{"formula": "S lattice diffusion in bcc Mo", "xc": "r2SCAN meta-GGA", "remark": "this method missed its lab check", "migration barrier of the S interstitial or interstitialcy [eV]": 0.31}